1. Rb2As3 (Fmmm), neutral As vacancy (site 2 of 2), 30-atom cell, As-rich: r²SCAN formation energy 1.3 eV
2. CaLa6Te8 (I4/mmm), neutral Te vacancy (5-fold site), 30-atom cell, from the pure elements: PET-OMAD-S (machine-learned potential) formation energy 3.0 eV
3. La5Zn3 (P4/mmm), neutral Zn self-interstitial, Zn-rich case, periodic cell with 32 atoms: HSE (remark: doubtful: it includes the strain energy of another functional's geometry) formation energy 0.9 eV
4. ordered In0.5Al0.5P0.125As0.875 (R3m), neutral In vacancy (site 4 of 4), 48-atom cell, μ_i = μ_i(pure element): SevenNet-l3i5+D3(BJ) (machine-learned potential) formation energy 1.6 eV
5. Y2Ir3CoGa4 (P-4m2), neutral Ga vacancy (site 3 of 3), 30-atom cell, μ_i = μ_i(pure element): r2SCAN+SOC formation energy 1.9 eV
6. Sr2Bi2O2Te3 (C2/m), neutral Bi-on-Sr antisite, 27-atom cell, from the pure elements: HSE (remark: doubtful: it includes the strain energy of another functional's geometry) formation energy 5.1 eV
7. Ba2NiAuAs2 (P-6m2), neutral Ni vacancy, 24-atom cell, μ_i = μ_i(pure element): PET-OMat-S (machine-learned potential) formation energy -0.2 eV
8. Sc8RuCu2 (P-1), neutral Sc vacancy (next to 1 Cu and 1 Ru), 33-atom cell, μ_i = μ_i(pure element): HSE (remark: doubtful: it includes the strain energy of another functional's geometry) formation energy 2.3 eV
9. Ag6TeO8 (R-3), neutral Ag self-interstitial, 30-atom cell, μ_i = μ_i(pure element): mBEEF (remark: doubtful: it includes the strain energy of another functional's geometry) formation energy 1.4 eV
10. NbMo3Se6Te2 (P3m1), neutral Se vacancy (site 3 of 6), 36-atom cell, μ_i = μ_i(pure element): rVV10 formation energy 2.9 eV
11. Sc2ZrS3 (P63/mmc), neutral Sc interstitial, 36-atom cell, from the pure elements: GGA-PBEsol formation energy 3.9 eV
12. SrAu3Ge (C2/m), neutral Au antisite on the Ge site, 30-atom cell, μ_i = μ_i(pure element): WC (remark: doubtful: it includes the strain energy of another functional's geometry) formation energy 0.6 eV